Simulation summary

Within DFT-PBEsol, Pb$_3$HgTe$_4$ [P4/mmm] (at 8 GPa) is found to have a cell volume per atom of 28 Å³/atom.
Within DFT-PBEsol, BaSiV$_2$O$_8$ [P$\bar{3}$m1] is found to have a second-order elastic constant C$_{33}$ of 105.6 GPa, a second-order elastic constant C$_{44}$ of 41.29 GPa, a Poisson's ratio (Hill) of 0.279, a longitudinal sound speed in the polycrystalline material of 6.171 km/s, a S-wave velocity of the polycrystalline material of 3.416 km/s and a Debye temperature from elastic wave velocities of 468.5 K.